NaLiTi2H2F12 (space group No. 1)
functional: r2SCAN meta-GGA
crystallographic density D_x: 2.55 g/cm³
decomposition energy (negative if stable): 41 meV/atom
E_coh per atom: 4.60 eV per atom

YRuO4(O2)Cl (space group No. 2)
functional: r2SCAN+rVV10
crystallographic density D_x: 3.62 g/cm³
decomposition energy (negative if stable): 109 meV/atom
E_coh per atom: 4.77 eV per atom